First-principles data

V_O near the orthorhombic HfO2(100)/amorphous SiO2 interface (1.8 Å into orthorhombic HfO2 from interface 2, site bonded to 3 Hf) was studied in HISS (remark: one site in one model; shallow levels aren't counted), where its favored charge state at EF = EV of orthorhombic HfO2 equals 2 e and its most stable charge state for EF at the conduction band minimum of orthorhombic HfO2 equals -2 e.